Sr$_3$Fe$_2$O$_5$ [Immm, orthorhombic]
functional: r²SCAN+rVV10
ρ: 5.29 g cm⁻³
decomposition energy ΔE$_d$ (compound minus competing phases): 51 meV/atom
crystal binding energy relative to isolated atoms: 5.44 eV per atom

ZrAgZn [P6$_3$/mmc, hexagonal], (10$\bar{1}$0) surface plane
functional: r²SCAN
γ$_{surf}$: 1.79 J/m^2

InNbO$_3$ [C2/m, monoclinic]
functional: r²SCAN
average volume per atom: 16.9 A^3/atom

ZnBe$_2$Se$_3$ [Cc, monoclinic]
functional: r²SCAN+rVV10
average volume per atom: 18.8 A^3/atom

Ca$_6$BiO$_8$ [Fm$\bar{3}$m, cubic], (100) surface plane
functional: r²SCAN
adsorption energy of the undissociated H$_2$ molecule with the r²SCAN meta-GGA: -0.07 eV

SrZnNi(PO$_4$)$_2$ [P$\bar{1}$, triclinic], neutral vacancy on the oxygen sublattice
functional: r²SCAN+U
vacancy-induced change in total magnetic moment: 0.00 μ_B

SrZrO3 [Cmcm]
functional: HSE06
computed energy band gap: 5.09 eV

Co$_3$Ir [P$\bar{6}$m2, hexagonal]
functional: r²SCAN
magnetization M: 1.52 Bohr magnetons per atom

Sc$_5$Pb$_3$ [P6$_3$/mcm, hexagonal], (10$\bar{1}$0) surface plane
functional: PBEsol
E$_{vac}$ − E$_F$: 4.38 eV

HfBi$_2$ [Pnnm, orthorhombic]
functional: r²SCAN+rVV10
G: 43 GPa
modulus of elasticity in tension: 110 GPa

ZrRhGe [Pnma, orthorhombic]
functional: RPBE
E$_{ads}$(H) from RPBE: -0.66 eV
ΔE_H* − ΔE_CO* from RPBE: 1.06 eV

Zr$_5$N$_2$ [C2/c, monoclinic], (21$\bar{1}$) surface plane
functional: r²SCAN+rVV10
E$_{vac}$ − E$_F$: 3.21 eV